freestanding HfO₂ membrane with (111) faces and 5 cation layers, derived from the monoclinic P21/c polymorph, exchange of one O for 2 F on both faces, 1 per face per 49 Å² cell by r²SCAN+rVV10 (remark: not checked against measurements) → average bond length of surface F bonded to 1 cation 1.92 Å, average Bader charge q(F) at surface sites with 1 nearest-neighbour cation -0.70 e, mean cation–F bond length for 2-coordinate F at the surface 2.13 Å, average Bader charge of surface F_2c -0.76 e, mean cation–O bond length for 2-coordinate O at the surface 1.99 Å, average Bader charge of surface O_2c -1.24 e
freestanding Hf₀.₅Zr₀.₅O₂ membrane with (1̄01) faces and 8 cation layers, derived from the monoclinic P21/c polymorph, alternating Hf and Zr planes, 2 O per surface per 35 Å² cell replaced by 2 F each by r²SCAN+rVV10 (remark: not checked against measurements) → average bond length of surface F bonded to 1 cation 1.90 Å, average Bader charge q(F) at surface sites with 1 nearest-neighbour cation -0.68 e, mean cation–F bond length for 2-coordinate F at the surface 2.09 Å, average Bader charge of surface F_2c -0.73 e, mean cation–F bond length for 3-coordinate F at the surface 2.25 Å, average Bader charge of surface F_3c -0.78 e
a free-standing (111) film of 5 cation layers cut from polar orthorhombic (Pca21) ZrO2, polar axis c, with 4 × (O replaced by 2 F) on each face per 46 Å² cell by r²SCAN+rVV10 (remark: not checked against measurements) → mean bond length of F bound to 1 cation (at the polarization's negative face) 1.88 Å, mean Bader charge of F bound to 1 cation (at the polarization's negative face) -0.65 e, avg. F bond length (F CN = 2, negative polar face) 2.15 Å, Bader charge averaged over F atoms bound to 2 cations on the face with negative polarization charge -0.74 e, avg. F bond length (F CN = 3, negative polar face) 2.25 Å, Bader charge averaged over F atoms bound to 3 cations on the face with negative polarization charge -0.79 e